Simulation summary

Crystal	Space group	System	Method	Remark	Result
FrNb3O8	P21/m, No. 11	-	hybrid DFT (HSE06)	-	calculated least direct gap 4.93 eV; calculated band gap with spin-orbit coupling 4.90 eV; density 4.87 g/cm³; energy above competing phases 42 meV/atom
As3CuK3LiSi(001) surface	P21/m, No. 11	-	r2SCAN+rVV10	-	surface energy 0.46 J/m²
As2MgSn	P-4m2, No. 115	-	r2SCAN+rVV10	-	density 4.46 g/cm³; energy above competing phases 20 meV/atom; cohesive energy 3.23 eV/atom
Ca4ZnGa3	Pmm2	-	DFT (r2SCAN)	-	bulk modulus 36 GPa
ZnCoAl4O8	F-43m	-	r2SCAN+U	-	volume 9.5 Å³ per atom
O6PbTiW	P21/c, No. 14	-	DFT (r2SCAN)	-	density 7.93 g/cm³; energy above competing phases 39 meV/atom; cohesive energy 6.07 eV/atom
BaO6SnWZn	R3m, No. 160	-	DD-RSH-CAM with spin-orbit coupling	-	calculated excess of the least direct gap over the band gap by DD-RSH-CAM 0.27 eV
LiSrB2	I4/mmm	-	r2SCAN+rVV10	-	formation energy -0.08 eV per atom
(C2H6)(CH4)(HCl)2(PCl2F)	P1, No. 1	-	hybrid DFT (HSE06)	-	calculated least direct gap 6.06 eV
As2C3Zr5	R-3m, No. 166	-	DFT (r2SCAN)	-	density 6.76 g/cm³; energy above competing phases 16 meV/atom; cohesive energy 6.81 eV/atom; states at Fermi level 0.41 per eV per atom
BaCu2NaSb2(10-11) surface	P-3m1, No. 164	-	r2SCAN+rVV10	perhaps lowered by a distortion	surface energy 0.62 J/m²
Ni4P2Tb	P42/mnm, No. 136	-	DFT (r2SCAN)	-	volume 12.8 Å³ per atom
Bi2CuO12Sr2Ti3	C2, No. 5	-	DFT (r2SCAN)	-	calculated band gap 1.12 eV
ErInO3	Ibca	-	DFT (r2SCAN)	-	shear modulus 62 GPa; Young's modulus 165 GPa
BrCa2NaPbSe3	Pmmm, No. 47	-	DFT (r2SCAN)	-	net magnetic moment 0.00 μB per atom
GeO2(301) surface	P2/m, No. 10	-	DFT (r2SCAN)	-	surface energy 1.06 J/m²
Ti3Nb2C3N2	R-3m	-	DFT (r2SCAN)	-	phonon-limited resistivity at 300 K along the best direction in r2SCAN 22.62 μΩ cm; ratio of the highest to the lowest resistivity by direction in r2SCAN 1.03; phonon-limited resistivity at 77 K by Ziman's formula in r2SCAN 1.89 μΩ cm; rise of the phonon-limited resistivity with temperature at 300 K in r2SCAN 0.438 % per K; Drude lifetime of the electrons at 300 K in r2SCAN 5.5 fs; plasma energy in r2SCAN 6.22 eV
MgSnVO3F3	Pca21	-	DFT (r2SCAN)	-	formation energy -2.86 eV per atom
CLa2N2Ru	Immm, No. 71	-	r2SCAN+rVV10	-	density 7.43 g/cm³; energy above competing phases 276 meV/atom; cohesive energy 6.19 eV/atom; states at Fermi level 0.42 per eV per atom
O5V2(110) surface	I4/mmm, No. 139	-	r2SCAN+rVV10	-	surface energy 0.52 J/m²
Ba5FGe4H5Pd2Rh2	I-4m2, No. 119	-	DFT (r2SCAN)	-	net magnetic moment 0.00 μB per atom
FeIr	Pm-3m, No. 221	-	DFT (r2SCAN)	-	density 15.43 g/cm³; energy above competing phases -68 meV/atom; cohesive energy 6.08 eV/atom; states at Fermi level 0.24 per eV per atom
delafossite CuGaO2	R-3m, No. 166	temperature: 300	DFT (r2SCAN)	-	lattice thermal conductivity along c at 300 K by the Boltzmann equation in r2SCAN 42.72 W/(m K); rise in the lattice thermal conductivity in r2SCAN at 300 K with one isotope of each element 1.8 %
Ga2GeN4Zn	Pmc21, No. 26	-	DFT (r2SCAN)	-	density 6.10 g/cm³; energy above competing phases 2 meV/atom; cohesive energy 4.27 eV/atom
TmHS	P-6m2	temperature: 300	DFT (r2SCAN)	-	lattice thermal conductivity along c at 300 K by the Boltzmann equation in r2SCAN 22.37 W/(m K)
BiCaLiN2	Pmmm, No. 47	-	DFT (r2SCAN)	-	density 4.64 g/cm³; energy above competing phases 130 meV/atom; cohesive energy 3.56 eV/atom; states at Fermi level 0.38 per eV per atom
Ba2Ga5LiMg2N8	Pm, No. 6	-	DFT (r2SCAN)	-	formation energy -0.70 eV per atom
Ag2Al2STe3	C2, No. 5	-	strained cells' levels (r2SCAN, without spin-orbit coupling)	-	holes' deformation potential 1.4 eV
V3(O2)F13	P21/m	-	r2SCAN+U+rVV10	-	energy above competing phases 57 meV/atom
Ga12La4Pt	Im-3m, No. 229	-	DFT (r2SCAN)	-	volume 20.5 Å³ per atom
PbCdF6	R-3	(01-15) surface	DFT (r2SCAN)	perhaps lowered by a distortion	surface energy 0.40 J/m²
Ac2Bi4Sb2Sc3Th	C2/m, No. 12	-	DFT (r2SCAN)	-	formation energy -1.03 eV per atom